At the r2SCAN+rVV10 with HSE06 band edges level, P-4m2 AlInAs2(100) [zincblende (110)] on I-42d CuAlTe2(110) (remark: not checked against measurements) shows a valence band offset of AlInAs$_2$ with respect to CuAlTe$_2$ of -0.13 eV and a conduction band offset of AlInAs$_2$ with respect to CuAlTe$_2$ of -0.84 eV.

According to r2SCAN, FeZn13 on GaN(10-10) has a specific interface energy γ$_i$ of 1.30 J/m2.

At the r2SCAN level, Ge in place of Si at the interface of GaP on Si(001) (1.69×10¹⁴ per cm²) shows a ΔE$_{seg}$ (bulk Si → interface) of -0.04 eV and a shift in band alignment of GaP with respect to silicon of -0.01 eV.

According to HSE06, tellurium replacing silicon at the interface between NiSi(101) and Si(111) (1.95×10¹⁴ per cm²) (remark: an idealized interface; the same calculation in r2SCAN failed its lab check) has a Schottky barrier height for electrons, φ$_{Bn}$ of 0.45 eV and a valence-band Schottky barrier of 0.71 eV.